Calculated properties

When SnGaMn4C2 (P-6m2, No. 187) is calculated with r²SCAN, the 5s-projected electron count per Sn site in the occupied bands is 1.5, the centroid of the occupied Sn 5s PDOS (E_F = 0) is -7.88 eV, the 5p-projected electron count per Sn site in the occupied bands is 2.8, the centroid of the occupied Sn 5p PDOS (E_F = 0) is -4.53 eV, the 2p-projected electron count per C site in the occupied bands is 3.4 and the centroid of the occupied C 2p PDOS (E_F = 0) is -5.39 eV.